First-principles data

At the harmonic transition-state theory on RPBE//rev-vdW-DF2 level, the reaction BHOC(CH3)(CHC(CH3)(O))* → acac* + BH* on Mo(111) (acac: acetylacetonate) (remark: the barrier may be too low, as DFT didn't follow the whole path) shows a log10 k_fwd (s⁻¹) at 200 °C of 6.5, a log10 k_fwd (s⁻¹) at 300 °C of 7.6, a log10 k_fwd (s⁻¹) at 400 °C of 8.4 and a log10 of the reverse rate constant in s⁻¹ at 300 °C, per site at unit coverages of 4.0.

At the r2SCAN+rVV10 level, brookite TiO2(001) (Pbca, free-standing slab, 10 cation layers) (indexed on a 9.2 × 5.4 × 5.1 Å cell, bare) (remark: this method missed its lab check) shows a percent change in the distance between cation planes 1 and 2 with respect to the bulk (counting inward from each surface and averaging the two) of 9.1 %, a percent change in the distance between cation planes 2 and 3 with respect to the bulk (counting inward from each surface and averaging the two) of -0.4 %, a percent change in the distance between cation planes 3 and 4 with respect to the bulk (counting inward from each surface and averaging the two) of -0.1 %, a percent change in the distance between cation planes 4 and 5 with respect to the bulk (counting inward from each surface and averaging the two) of -0.2 % and a percent change in the distance between cation planes 5 and 6 with respect to the bulk (counting inward from each surface and averaging the two) of 0.1 %.

At the optB88-vdW//r2SCAN+rVV10 level, tetrakis(dimethylamido)molybdenum adsorbed on amorphous Si3N4 with 4.3 NH2 and 4.3 NH per 100 Å² of surface (1.16 nm² cell) (remark: not checked against measurements; one patch of a glass that a learned potential made; the reference surface relaxed to a lower form; the slab has a lower form) shows an E_ads of the molecule (negative = bound) of -1.03 eV.

According to transition-state theory on r2SCAN+rVV10, the reaction O-H* + MoO2Cl2 → O-MoO2Cl* + HCl at a full inhibitor layer of butanoic acid (bound by nPrCOOH + OH* → C4H7O2* + H2O; 3.4 per nm²), less one molecule per cell, on amorphous SiO2 with 4.1 OH per nm² (1.45 nm² cell, gas at 10 Pa) (remark: not checked against measurements; one patch of a glass that a learned potential made; the slab has a lower form; with estimated vibrations) has a log₁₀ of the net reaction rate per surface site (s⁻¹) at 250 °C, side reactions ignored of 2.8, a log₁₀ of the net reaction rate per surface site (s⁻¹) at 400 °C, side reactions ignored of 2.0 and a log₁₀ of the net reaction rate per surface site (s⁻¹) at 550 °C, side reactions ignored of 1.5.

At the RPBE//rev-vdW-DF2 level, the surface reaction CHCHCCHCH_ads → CHCHCCH_ads + CH_ads over Cu(111) (remark: not checked against measurements) shows a reaction energy at infinite separation of the adsorbed species of 1.50 eV.

At the rev-vdW-DF2 level, an adlayer of CoCp on Al/Co-terminated CoAl(110) (1.6 nm² cell) (remark: the program warned about an electronic state) shows a WF at 4.4 per nm² of 4.00 eV and a q_Bader per adsorbate (average, 4.4 nm⁻²) of -0.53 e.

According to HSE06, amorphous gallium zinc oxide (Ga:Zn = 1:2 in atomic ratio) with interstitial fluorine (at a site where it rests at charge -1 as a fluoride ion, with F bonded to Ga at 1.95 Å, Zn at 2.32 Å, Zn at 2.35 Å, Fermi level at the conduction band minimum, against ½F2) (remark: a learned potential made the glass; not checked against measurements; one site in one model) has a defect formation energy, q = -1 of -3.03 eV.

According to r2SCAN, rs-AlN with 18.8% Ge and 6.25% charge-compensating vacancies on the cation sites (stress-free, one quasi-random Al36Ge9N48 cell) (remark: not checked against measurements) has a unit-cell dimension a of 4.067 angstrom.

According to rev-vdW-DF2 on r2SCAN+rVV10 geometries, one Ar atom in amorphous Al2O3 (remark: not checked against measurements; a learned potential made the glass; in some cells the gas only turns or shifts at the saddle, or a lower path may be missing) has an activation energy for permeation, from the gas phase to the top of the easiest path through the glass (median of 5 cells) of 4.74 eV.

At the PBEsol on rescaled r2SCAN geometries level, a free-standing 0.75 nm thick (101) film of CuAl2 [I4/mcm] (12 atomic layers, both faces Al-terminated and cut 0.34 Å above the next Cu layer, with 4.3 H atoms/nm² adsorbed in an ordered layer on the top face, 300 K, current along [1-1-1]) (remark: not checked against measurements) shows a width-normalized ballistic conductance at ΔEF = -0.2 eV of 5.03 G₀/nm, a width-normalized ballistic conductance at ΔEF = -0.1 eV of 4.77 G₀/nm, a width-normalized ballistic conductance at ΔEF = +0.1 eV of 4.94 G₀/nm and a width-normalized ballistic conductance at ΔEF = +0.2 eV of 4.51 G₀/nm.

At the HSE06 level, a N_i center in 4H-silicon carbide (net spin 1 μB at charge 0 and 0 μB at charge -1, in a metastable form at charge 0) (remark: the carrier changes its orbital on the way; such barriers missed their lab check, and real ones can be far lower) shows a Marcus barrier for electron capture in charge state 0 of 0.00 eV, a ΔEb for hole capture, q = -1 (classical, from potential energy curves along the configuration coordinate) of 0.60 eV and a Marcus activation energy for hole capture by the defect in charge state -1 of 0.06 eV.

According to r2SCAN, an O atom (bonded to 2 Ga and 2 Zn; 2.93 Å from the defect) at an O vacancy holding one H (charge +1; as H on metal; the missing O was bonded to 1 In, 1 Ga and 2 Zn; nearest metals Ga at 1.7 Å, Zn at 2.1 Å, Zn at 2.3 Å, In at 2.8 Å and Ga at 3.5 Å) in a-In–Ga–Zn–O with cation ratio In:Ga:Zn = 1:3:2 (remark: such values missed their lab check; a learned potential made the glass) has a ¹⁷O quadrupole coupling constant (C_Q) of 2.82 MHz and a η (EFG) of 0.72.

At the HISS level, H_i near the SiO2/Si0.75Ge0.25(001) interface, Si0.75Ge0.25 coherently strained to Si (2.0 Å into the amorphous SiO2 from interface 2, bonded to 1 O at charge +1, bonded to 1 H at charge -1) (remark: one site in one model; shallow levels aren't counted; the defect moves or rebonds away from this site; its depth differs with its charge) shows a stable charge state at the VBM of Si0.75Ge0.25 of 1 e and an equilibrium charge state with EF at the conduction band edge of Si0.75Ge0.25 of -1 e.

According to ωB97M-V//ωB97X-D3(BJ), gas-phase elimination of atomic chlorine from GaCl(OH)2⁺ yielding Ga(OH)2⁺ (remark: not checked against measurements) has a 0 K dissociation energy of 1.01 eV.

At the ωB97X-D3(BJ) level, gaseous BeBr⁺ (singlet, cation of: beryllium monobromide) shows a Be-Br internuclear distance of 1.871 angstrom.

At the r2SCAN level, polar orthorhombic (Pca21) Hf0.5Zr0.5O2 ((001) film at +1% biaxial strain, one quasi-random Hf16Zr16O64 cell, uniform polarization reversal with the polar and spacer layers swapping roles) (remark: not checked against measurements) shows a spontaneous polarization Ps (half the switched charge along c) of 48.0 μC cm⁻².

According to r2SCAN, a Ga atom (bonded to 4 O; 3.60 Å from the defect) at an O vacancy holding one H (charge -1; as H on metal; the missing O was bonded to 2 Ga and 1 Zn; nearest metals Zn at 1.4 Å, Ga at 1.4 Å, Ga at 2.0 Å, Zn at 3.4 Å and Zn at 3.7 Å) in amorphous InGaZnO4 generated with a cooling rate of 3 K/ps (remark: not checked against measurements; a learned potential made the glass; it may ionize in a larger cell; metals trap two of the electrons, and in HSE06 such forms are almost never as stable as charge +1; without the cell's charged background, about 0.2 eV higher per unit of positive charge; with the core hole its sign may differ) has a Ga 1s binding energy shift without final-state effects, relative to the Ga average in the defect-free film of 0.19 eV and an initial-state ΔBE(Ga 1s) vs. the same atom without the defect of -0.04 eV.

At the HSE06 ΔSCF on r2SCAN+rVV10 geometries level, a surface Si atom (bonded to 3 Si, and to Hf of the adsorbate; 0.2 Å below the adsorbate-free surface's top heavy atom; one of 2 alike) beside the adsorbed product of the step HfCl4 → HfCl3* + Cl* on bare (100)-oriented silicon surface with asymmetric dimers in a primitive (2×2) pattern (coverage 0.85 per nm²) (remark: its lab check passed, but had no case like this; the product may have lower forms) shows a Si 2p3/2 BE (vs. E_vac of the adsorbate-free surface, one-point calibration to experiment) of 103.78 eV and a Si 2p3/2 binding energy shift relative to the substrate peak of -0.52 eV.

At the PBE0-D3(BJ)/SMD//B3LYP-D4 level, Si-Si bond cleavage by aqueous HF in the SiH2(OH)-Si(SiH3)2GeH3 cluster model of SiGe (3 further explicit waters, etchant at 1 mol/L, associative path) (remark: this method missed its lab check) shows a complexation free energy at 25 °C (reactant complex minus separated reactants) of 17.0 kJ mol⁻¹, a Gibbs free energy of the first transition state (Si-F bond formation and 2 H transfers) relative to the separated reactants at 25 °C of 55.3 kJ mol⁻¹, a G(first intermediate, adduct) − G(separated reactants) at 25 °C of 49.3 kJ mol⁻¹, a relative Gibbs energy of TS2 (Si-Si cleavage, 25 °C, separated reactants = 0) of 60.5 kJ mol⁻¹, a relative free energy of the bond-cleaved second intermediate bearing a new group on its center (25 °C, sum of isolated reactants set to zero) of 48.2 kJ mol⁻¹ and a free energy of the product complex with respect to the isolated reactants at 25 °C of -61.5 kJ mol⁻¹.

According to RPBE, Zr vacancy in ZrAl [Cmcm] (remark: the same calculation in r2SCAN missed its lab check on diffusion in compounds; its lowest form is Al vacancy plus Al on Zr's site) has a c-axis migration barrier of 1.55 eV, a Q∥c (formation plus migration), stoichiometric crystal at 300 °C of 4.19 eV and a c-direction migration barrier Em (reference: lowest metastable intermediate on the path) of 1.42 eV.

At the HSE06 ΔSCF on r2SCAN+rVV10 geometries level, a C atom (bonded to 3 H and Al; one of 2 alike) of intact adsorbed AlMe2Cl on bare MgO(100) (coverage 0.71 per nm²) (remark: its lab check passed, but had no case like this) shows a C 1s BE (vs. E_vac of the adsorbate-free surface, one-point calibration to experiment) of 287.87 eV.

At the rev-vdW-DF2 level, the (110) facet of NiAl, Al/Ni-terminated, with adsorbed CN (0.94 nm² cell) (remark: not checked against measurements; at best metastable in rev-vdW-DF2; lies above a mixture of thinner and denser layers in rev-vdW-DF2; may be far too high, as forms that rebuild the surface were set aside) shows a Ē_f per adsorbate (θ = 11.7 nm⁻², zero of energy: CH4(g), NH3(g), H2(g)) of 3.15 eV.

At the r2SCAN+rVV10 level, one V adatom on free-standing graphene with a V2(H)4 divacancy, i.e. one H bonded to each of the 4 rim atoms (where it lands) (remark: this method missed its lab check) shows a normal distance to the central plane of the 2D layer of 0.71 angstrom.

At the r2SCAN level, substitutional N at the O site in a-InGaZnO with In:Ga:Zn = 1:4:1 (charge +1, as N bonded to an O, with O bonded to Ga at 1.84 Å, Ga at 2.34 Å, In at 2.57 Å, and N bonded to Ga at 1.90 Å, Ga at 2.12 Å, Ga at 2.16 Å) (remark: a learned potential made the glass) shows a d(O–N) of 1.553 angstrom, a harmonic frequency of the defect's highest localized mode with the host clamped of 747 cm⁻¹, a Bader charge on that O atom of -0.91 e and a Bader charge on that N atom of -0.92 e.

At the HSE06 on r2SCAN geometries level, a Ga atom (bonded to 4 O; 2.49 Å from the defect) at interstitial H (charge +1; as a hydroxyl; nearest metals Ga at 2.3 Å, Ga at 2.5 Å, Ga at 2.5 Å, In at 2.6 Å and Zn at 3.0 Å) in amorphous In-Ga-Zn oxide (In:Ga:Zn = 2:2:1) (remark: such values missed their lab check; a learned potential made the glass) shows a gallium-71 quadrupolar coupling C_Q of 12.6 MHz.

According to r2SCAN with spin–orbit coupling + Boltzmann transport with a constant relaxation time, L12 ScGa3 [Pm-3m] (r2SCAN structure) (remark: the same calculation in r2SCAN missed its lab check on Hall coefficients for a constant mean free path) has a weak-field ordinary Hall coefficient at 295 K of -2.94 ×10⁻¹⁰ m³/C.

According to ωB97M-V//ωB97X-D3(BJ), the electron-induced heterolytic dissociation Ru(CO)3(N2) → Ru(CO)3⁻ + N2⁺ in the gas phase (remark: not checked against measurements; unsure, as CCSD(T) disagrees) has a thermochemical threshold Eth(0 K) of 15.17 eV.

According to r2SCAN+rVV10, indium-doped ZrO2 in the polar Pca2_1 phase, In on 6.25% of cation sites with compensating V_O on 1.56% of O sites ((001) film at -2% biaxial strain, one quasi-random Zr30In2O63 cell) has a volume per cation site of 33.16 Å3, a mean displacement of the anions along the polar axis from the cubic fluorite positions of 0.282 angstrom and a mean biaxial stress (tension positive) of -9.5 GPa.

According to r2SCAN+rVV10, monoclinic P21/c Hf0.5Zr0.5O2 with 6.25% cation-site Ca doping and 3.12% of O sites vacant for charge compensation (clamped to the polar phase's (111) plane at +2% biaxial strain, in its own lowest orientation, one quasi-random Hf15Zr15Ca2O62 cell) has an effective coordination number of oxygen of 3.3 and a mean bond length of oxygen atoms of 2.129 angstrom.

According to HSE06 ΔSCF, a Si atom (bonded to 4 O at 1.60 to 1.62 Å; 4.0 Å from the defect's centre; 2.4 Å into the amorphous SiO2 from the interface) at interstitial H (charge -1; 0.6 Å into the amorphous SiO2 from the interface) in a stack of Si(111)–SiO2 interface (remark: atoms' shifts narrowly missed their lab check; one small model of the interface; a lower structure may be missing; the frozen core made Si's shifts 12% too large in test molecules; includes this model's interface dipole) has a silicon 2p core-electron binding energy relative to its average inside the Si with the defect absent of 2.99 eV.

According to ωB97M-V//ωB97X-D3(BJ), the gas-phase dissociation InBr3(NHMe2)⁺ (in loosely held pieces) → InBr2(NHMe2) + Br⁺ (remark: not checked against measurements) has a 0 K dissociation energy of 6.09 eV.

According to optB88-vdW//rev-vdW-DF2, the reaction Al(hfac)(CH3)* → Al(CH3)* + hfac* on Rh(211) (hfac: hexafluoroacetylacetonate) (remark: this method puts whole depositions too far uphill) has a reaction energy at infinite separation of the adsorbed species of 0.73 eV.